Computed values

Within PET-OMAD-S (machine-learned potential), Zr₂AgAl (P4/mmm) is found to have a modulus of rigidity (Hill average) of 45.36 GPa, a Young's modulus (Voigt–Reuss–Hill average) of 118.4 GPa, a single-crystal elastic constant C11 of 134.7 GPa, a single-crystal elastic constant C12 of 82.32 GPa, a single-crystal elastic constant C13 of 83.23 GPa and a single-crystal elastic constant C33 of 145.2 GPa.